Compound & Symmetry & System & Theory & Result \\
\hline
Co$_{3}$Ge$_{2}$ & R-3m & - & DFT-PBEsol & lowest zone-center optical phonon frequency (negative if imaginary) 87.29 1/cm \\
BiPb$_{2}$YO$_{6}$ & C2/m & - & DFT-PBEsol & CBM effective mass 0.51 mₑ \\
Cd$_{4}$SSe$_{3}$ & Pmn2$_{1}$ & under 4.5 GPa & DFT (LDA) & calculated minimum direct energy gap 0.632 eV \\
Ag$_{2}$CaSe$_{2}$ & P-3m1 & - & DFT (LDA) & Debye temperature Θ$_{D}$ from the average sound velocity 242.7 K \\